Computed values

formula & space group & case & functional & remark & result \\
\hline
CdSrCs$_{2}$Br$_{6}$ & No. 166 & - & HSE06 & - & computed minimum direct band gap 4.46 eV \\
MoP2 & P-6m2 & - & PBEsol & - & fully quasi-harmonic average linear thermal expansivity at 300 K using the PBEsol functional 4.5 ppm/°C; PBEsol thermal expansion mode cancellation ratio −α$_{neg}$/α$_{pos}$ at 300 K 0.0 % \\
HgTl$_{2}$S$_{2}$ & No. 14 & temperature: 300 & Boltzmann equation in r²SCAN & - & average κ$_{L}$ (r2SCAN, 300 K) 0.44 W/mK; lattice thermal conductivity along the least conductive direction at 300 K (BTE, r2SCAN) 0.34 W/mK; lattice thermal conductivity anisotropy ratio κ$_{max}$/κ$_{min}$ at 300 K (BTE, r2SCAN) 1.69; ⟨Γ/ω⟩ (phonon BTE, r2SCAN, 300 K) 6.9 %; wave-like tunneling fraction of the lattice thermal conductivity at 300 K from the Boltzmann transport equation with r2SCAN 32 % \\
HfAsI & No. 59 & - & r²SCAN+D4 & - & total magnetic moment per atom 0.00 μB per atom \\
Mo$_{3}$Si$_{2}$ & No. 127 & - & r²SCAN, for the best-conducting or the mean polarisation & above a zero of ε1 at 0.91 eV that is too damped to count & lowest plasmon energy (best-conducting or mean polarization) 22.71 eV \\
GaNb$_{4}$ScB$_{2}$ & No. 140 & - & r2SCAN & the magnetic order is undecided & largest atom-resolved magnetic moment 0.22 Bohr magnetons; saturation magnetic polarisation J$_{s}$ 0.12 T; absolute spin polarisation at the Fermi level 6 %; energy by which FM order is favored over the best competing order 0.0 meV per magnetic atom \\
BiLiTe$_{2}$ & No. 8 & - & r²SCAN+D4 & - & enthalpy of formation -0.56 eV per atom \\
MgRb$_{2}$GeBr$_{6}$ & No. 14 & - & at 0 K, the Pockels tensor & - & largest linear electro-optic coefficient at constant strain 0.00 pm/V; maximum clamped EO figure of merit n³r/ε$_{r}$ (ε$_{r}$ in the field direction) 0.00 pm/V; clamped (n³r)_max 0.0 pm/V \\
GaCuSbI & No. 160 & - & r²SCAN with spin-orbit coupling & - & r2SCAN VBM valley splitting 0.000 meV \\
DyCu4In & F-43m & - & r2SCAN & - & atomic volume 15.3 A^3/atom \\
MgThHo$_{2}$As$_{4}$ & No. 123 & - & PBEsol, quasi-harmonic to first order & - & mean linear thermal expansivity at 300 K calculated with the PBEsol functional 10.3 ppm/°C; PBEsol mean coefficient of linear thermal expansion (CLTE) between 300 and 1000 K 10.5 ppm/°C; GGA-PBEsol mean Grüneisen coefficient at 300 K 1.52; isochoric thermal pressure coefficient at 300 K calculated with the PBEsol functional 2.52 MPa/K \\
Al$_{4}$Ga$_{2}$O$_{9}$ & No. 165 & - & r2SCAN & - & crystal density 4.88 g cm⁻³; energy above the convex hull of competing phases 14 meV per atom; E$_{coh}$ 5.91 eV per atom \\
RuSc$_{2}$Li & No. 225 & - & r2SCAN & - & computed energy band gap 0.00 eV \\
InNi$_{4}$Sc & No. 216 & element: Ni & r2SCAN & - & average screening contribution to the Ni 2p3/2 shift -0.26 eV \\
PdCeN & No. 129 & - & r2SCAN & - & enthalpy of formation -1.11 eV per atom \\
IrBaAs & No. 194 & - & r²SCAN+rVV10 & - & largest principal value of the plasma frequency tensor 5.32 eV; plasma frequency anisotropy (ω$_{p}$,max − ω$_{p}$,min) 3.56 eV \\